DFT results

At the r2SCAN+D4 level, Cs3KAu2As2 (space group No. 6) (remark: doubtful) shows a one-third of the trace of the high-frequency dielectric tensor of 6.336 and a n_avg (long-wavelength limit, mean over directions) of 2.517.

At the DFT-PBEsol level, Li2BaTe2 (space group No. 139) (remark: doubtful) shows a one-third of the trace of the high-frequency dielectric tensor of 6.959 and a n_avg (long-wavelength limit, mean over directions) of 2.638.